A chemically disordered alloy of Sc0.375Y0.625VO4 in I41/amd was studied in r²SCAN, where its mean nearest neighbour distances (Sc–O) equals 2.27 Å and its mean nearest neighbour distances (Y–O) equals 2.35 Å.
Within r²SCAN, a chemically disordered alloy of Cu2HgSiSe2.5S1.5 in Pmn21 is found to have a mean nearest neighbour distances (Cu–Se) of 2.42 Å, a mean nearest neighbour distances (Cu–S) of 2.29 Å, a mean nearest neighbour distances (Hg–Se) of 2.67 Å, a mean nearest neighbour distances (Hg–S) of 2.62 Å, a mean nearest neighbour distances (Si–Se) of 2.30 Å and a mean nearest neighbour distances (Si–S) of 2.16 Å.
Within r²SCAN, a chemically disordered alloy of AlAs0.969N0.031 in F-43m is found to have a mean nearest neighbour distances (Al–As) of 2.46 Å and a mean nearest neighbour distances (Al–N) of 2.01 Å.
A chemically disordered alloy of Pb0.733Cr0.267Te in Fm-3m was studied in r2SCAN+rVV10, where its mean nearest neighbour distances (Pb–Te) equals 3.23 Å and its mean nearest neighbour distances (Cr–Te) equals 2.98 Å.
A random alloy of Sc2Te1.5S1.5 in Fddd was studied in r2SCAN+rVV10, where its mean nearest neighbour distances (Sc–Te) equals 2.88 Å and its mean nearest neighbour distances (Sc–S) equals 2.62 Å.
A chemically disordered alloy of Ru0.75Ti0.25O2 in P42/mnm was studied in r²SCAN, where its mean nearest neighbour distances (Ru–O) equals 1.98 Å and its mean nearest neighbour distances (Ti–O) equals 1.96 Å.
A random alloy of Zr0.5Ta0.5C in Fm-3m was studied in r²SCAN, where its mean nearest neighbour distances (Zr–C) equals 2.32 Å and its mean nearest neighbour distances (Ta–C) equals 2.26 Å.
A chemically disordered alloy of BaRuCrAs2 in I4/mmm was studied in r²SCAN, where its mean nearest neighbour distances (Ru–As) equals 2.43 Å and its mean nearest neighbour distances (Cr–As) equals 2.52 Å.
A chemically disordered alloy of BaSn0.7Zr0.3(PO4)2 in C2/m was studied in r²SCAN, where its mean nearest neighbour distances (Sn–O) equals 2.04 Å and its mean nearest neighbour distances (Zr–O) equals 2.08 Å.
Within r2SCAN+rVV10, a chemically disordered alloy of Bi2Te1.467Se1.533 in R-3m is found to have a mean nearest neighbour distances (Bi–Te) of 3.12 Å and a mean nearest neighbour distances (Bi–Se) of 3.00 Å.
A chemically disordered alloy of La0.125Y0.875VO3 in Pnma was studied in r2SCAN+U, where its mean nearest neighbour distances (La–O) equals 2.53 Å and its mean nearest neighbour distances (Y–O) equals 2.43 Å.
A chemically disordered alloy of Ni0.238Co0.762Si2 in Fm-3m was studied in r²SCAN, where its mean nearest neighbour distances (Ni–Si) equals 2.33 Å and its mean nearest neighbour distances (Co–Si) equals 2.30 Å.
Within r2SCAN+rVV10, a chemically disordered alloy of Cd0.257Mg0.743Se in F-43m is found to have a mean nearest neighbour distances (Cd–Se) of 2.64 Å and a mean nearest neighbour distances (Mg–Se) of 2.57 Å.
Within r²SCAN, a chemically disordered alloy of Al1.75Y0.25O3 in R-3c is found to have a mean nearest neighbour distances (Al–O) of 1.94 Å and a mean nearest neighbour distances (Y–O) of 2.22 Å.
Within r²SCAN, a chemically disordered alloy of Ta0.75Ti0.25B2 in P6/mmm is found to have a mean nearest neighbour distances (Ta–B) of 2.42 Å and a mean nearest neighbour distances (Ti–B) of 2.40 Å.
A random alloy of AgIn0.9Al0.1Te2 in I-42d was studied in r2SCAN+rVV10, where its mean nearest neighbour distances (In–Te) equals 2.80 Å and its mean nearest neighbour distances (Al–Te) equals 2.64 Å.